Calculated properties

Q: What does DFT-PBEsol give for CoMn (Pm-3m, #221)?
A: The magnetic moment is 2.00 μ_B/atom.

Q: What does SCAN+rVV10 give for Au2GeSiY2 (Cm, #8)?
A: The average volume per atom is 20.3 Å³ per atom.

Task: estimate the DFT-r2SCAN result for a neutral H interstitial in In3Ga3PSb5 (Cm) (36-atom cell, from the pure elements) (remark: doubtful: the k-mesh, or the interpolation on it, may be too coarse).
Answer: ΔE_f 1.22 eV

Task: estimate the DFT-HSE06 result for MnGaAl (Amm2).
Answer: calculated energy band gap 0.00 eV

Task: estimate the SevenNet-l3i5 (machine-learned potential) result for the (1 0 0) surface of B2CrW (I4_1md, #109) (6.0 Å slab).
Answer: surface energy γ 3.33 J/m²

Q: What does DFT-HSE06 give for a neutral Ge_Hf center in GeHf2O8Sn (P2/m, #10) (supercell of 24 atoms)?
A: The calculated largest energy gap near the Fermi level is 3.366 eV and the calculated E_LUMO − E_HOMO is 3.366 eV.

Q: What does PBEsol+DMFT give for the (11-20) surface of Ba2NiRh (R3m, #160) (4.2 Å slab)?
A: The largest persistent d-electron local moment in the paramagnet is 0.686 Bohr magnetons, the highest instantaneous on-site magnetic moment of the d electrons is 1.026 Bohr magnetons and the mass enhancement m*/m is 2.324.

Q: What does HSE12s give for the (1 0 0) surface of BiTe3Y4 (I4/mmm, #139) (9.2 Å slab)?
A: The calculated energy band gap is 0.00 eV.

Q: What does r2SCAN+rVV10 give for a neutral Xe interstitial in WMo3Se6Te2 (P-6m2) (36-atom cell)?
A: The largest displacement of a host atom is 1.812 Å.

Q: What does DFT-HSE06 give for a neutral Vac_S center (site 4 of 8) in CdMg2S4Zn (P3m1, #156) (supercell of 48 atoms)?
A: The calculated largest energy gap near the Fermi level is 2.389 eV and the calculated E_LUMO − E_HOMO is 2.389 eV.

Task: estimate the DFT-HSE06 result for a Zn_Mo center in WC-type molybdenum mononitride (12.5% Zn doping).
Answer: N(E) within ~0.4 eV of E_F 0.315 states/eV per atom

Q: What does MS-B86bl give for the (100) surface of CdC4N2H4Cl2 (C2/m) (5.8 Å film) (remark: doubtful: it includes the strain energy of another functional's geometry)?
A: The surface energy γ is -0.01 J/m².

Task: estimate the r2SCAN+SOC result for a Zr_Ti center in Al16Pt7Ti6 (Fm-3m, #225) (1-in-6 replacement) (remark: doubtful: it includes the strain energy of another functional's geometry).
Answer: ΔE_sub -0.54 eV

Q: What does DFT-PBEsol give for VGeSb (P4/nmm)?
A: The lattice parameter along the a axis is 3.607 Å, the unit-cell parameter c is 7.804 Å, the ρ_calc is 8.025 g/cm^3, the average nearest-neighbor distance is 2.647 Å and the smallest interatomic separation is 2.550 Å.

Q: What does SevenNet-0 (machine-learned potential) give for NbO4Zr (I4_1md, #109)?
A: The ΔH_f is -2.87 eV per atom.

Task: estimate the DFT-PBEsol result for Ag3Mg3Pd2 (P-62m, #189).
Answer: ΔH_f -0.36 eV per atom